{"formula": "hexagonal Mg3PtAl3Ge2", "sg": "P-62m", "case": "substitutional Si on the Ge site, 1 out of 6", "xc": "DFT-LDA", "remark": "doubtful", "density of states within about 0.4 eV of the Fermi level [states/eV per atom]": 0.239}
{"formula": "monoclinic Pb4SnSe2Te3", "sg": "Cm", "xc": "DFT (PBEsol)", "lowest optical phonon at the zone centre (negative if imaginary) [cm⁻¹]": 33.41}
{"formula": "HfS2Cl2", "case": "substitutional Te on the Cl site in a sheet, 1 out of 12", "xc": "DFT-LDA", "net spin moment of the cell [μB]": 1, "largest spin moment on one atom [μB]": 0.658}
{"formula": "Ba3Ag8", "sg": "Immm", "xc": "hybrid DFT (HSE06)", "density of states within about 0.4 eV of the Fermi level [states/eV per atom]": 0.334}
{"formula": "hexagonal V2NAs", "sg": "P6_3/mmc", "xc": "PET-OMat-S (machine-learned potential)", "bulk modulus [GPa]": 203}
{"formula": "monoclinic Zr4S7Se", "sg": "Cm", "xc": "PET-OMat-S+D3(BJ) (machine-learned potential)", "shear modulus (Hill average) [GPa]": 28.01, "Young's modulus (Hill average) [GPa]": 68.61, "Poisson's ratio (Hill average)": 0.225}
{"formula": "trigonal SnHgS2(11-20)", "sg": "P-3m1", "case": "7.3 Å slab", "xc": "DFT (PBEsol)", "ionization potential [eV]": 4.38}
{"formula": "tetragonal Pd9CuBi2", "sg": "P4/mmm", "case": "substitutional Sb on the Bi site, 1 out of 4", "xc": "r²SCAN+SOC", "substitution energy [eV]": -0.79}
{"formula": "tetragonal Pd3Au(100)", "sg": "I4/mmm", "case": "9.8 Å slab", "xc": "DFT (PBEsol)", "computed band gap [eV]": 0.00}
{"formula": "monoclinic NaSbSeS", "sg": "P2/m", "xc": "PET-OMat-S (machine-learned potential)", "bulk modulus [GPa]": 38}
{"formula": "tetragonal Sc5SiSe4", "sg": "I4/m", "xc": "PET-OMAD-S (machine-learned potential)", "volume [Å³ per atom]": 19.7}
{"formula": "tetragonal Pd4Te(110)", "sg": "P-42_1c", "case": "11.4 Å slab", "xc": "PET-OMat-S (machine-learned potential)", "surface energy [J/m²]": 0.67}
{"formula": "orthorhombic YSI", "sg": "Pmmn", "xc": "HSE06+D3", "volume [Å³ per atom]": 35.0}
{"formula": "Pd2Te2SeS", "case": "substitutional Br on the Se site in a sheet, 1 out of 4", "xc": "optPBE-vdW", "remark": "doubtful: it includes the strain energy of another functional's geometry", "substitution energy [eV]": -0.23}
{"formula": "LuCd8S9", "sg": "Cm", "case": "middle pair", "xc": "hybrid DFT (HSE06)", "computed widest gap near the Fermi level [eV]": 2.263, "computed gap between filled and empty levels [eV]": 0.000}
{"formula": "tetragonal TaMo(110)", "sg": "I4/mmm", "case": "4.8 Å slab", "xc": "CHGNet 0.3.0 (machine-learned potential)", "surface energy [J/m²]": 2.40}